Calculated properties

The (10-11) surface of cobalt telluride (Co5Te6) [No. 148] (10.8 Å slab) was studied in GGA-PBEsol, where its DOS within ~0.2 eV of EF equals 0.850 states/eV per atom.

AgIn5 intermetallic [No. 140] was studied in LDA, where its DOS within ~0.4 eV of EF equals 0.396 states/eV per atom.

Zr2MoAu intermetallic [No. 123] was studied in HSEsol, where its DOS within ~0.4 eV of EF equals 0.624 states/eV per atom.

The (110) surface of yttrium bismuth sulfide (Y5Bi4S) [No. 87] (6.8 Å slab) was studied in r²SCAN, where its average nearest-neighbor distance equals 2.977 angstrom, its separation of the film's two opposite outermost atomic planes equals 5.763 angstrom and its minimum nearest-neighbour distance equals 2.707 angstrom.

S at the O position (SO) (2-fold site) in palladium mercury rhodium oxide (PdHgRh2O6) [No. 65] (sublattice concentration 1/18) was studied in r²SCAN, where its unit cell dimension a equals 7.335 angstrom, its unit cell dimension b equals 10.47 angstrom, its c-axis lattice parameter equals 3.092 angstrom, its mean distance between the dopant and its 2 nearest neighbours equals 2.172 angstrom and its ΔV/V (per-atom volumes) equals 3.012 %.

A neutral Nb-on-Ta antisite (NbTa) (14-fold site) in Ta4Nb3W intermetallic [No. 123] (pure-element reservoirs, 32-atom supercell) was studied in GGA-PBEsol, where its ΔEf equals 0.04 eV.

Within r²SCAN, the (100) surface of MnNiCu2 intermetallic [No. 119] (7.2 Å slab) is found to have a specific surface energy of 1.93 J/m^2.

Pb at the Si position (PbSi) in scandium palladium silicide (ScPd5Si) [No. 123] (sublattice concentration 1/4) was studied in r²SCAN, where its substitution energy equals 2.59 eV.

NbCoAl5 intermetallic [No. 123] was studied in HSE, where its DOS within ~0.4 eV of EF equals 0.380 states/eV per atom.

Within r²SCAN, the (110) surface of MnAuAg intermetallic [No. 107] (11.7 Å slab) (remark: doubtful: it includes the strain energy of another functional's geometry) is found to have a specific surface energy of 1.03 J/m^2.

Within HSE, a neutral Pd-on-Ag antisite (PdAg) (6-fold site) in Ba3Pd2Ag7 intermetallic [No. 12] (pure-element reservoirs, 36-atom supercell) (remark: doubtful: it includes the strain energy of another functional's geometry) is found to have a ΔEf of -1.12 eV.

An atomically thin sheet of VPtSSe3 [No. 8] (2 monolayers) was studied in rVV10, where its average nearest-neighbor distance equals 2.444 angstrom, its vertical distance between the top and bottom atoms equals 9.045 angstrom and its average layer spacing d_avg equals 5.701 angstrom.

Within r²SCAN, MnIrPtGa intermetallic [No. 119] is found to have a DOS within ~0.4 eV of EF of 0.237 states/eV per atom and a maximum atom-resolved spin moment of 3.939 Bohr magnetons.

Within r²SCAN, the (110) surface of ordered YTe0.5Se0.5 [No. 99] (8.7 Å slab) is found to have a specific surface energy of 0.46 J/m^2.

Within HISS, Y substituting for Sc (next to 2 Cu and 10 Ga) in Sc3Cu2Ga9 [C2/m] (1 in 6) is found to have a DOS within ~0.4 eV of EF of 0.272 states/eV per atom.

Cd3Zn3S5Se [No. 1] was studied in r²SCAN, where its unit cell dimension a equals 3.991 angstrom, its unit cell dimension b equals 6.644 angstrom and its c-axis lattice parameter equals 10.56 angstrom.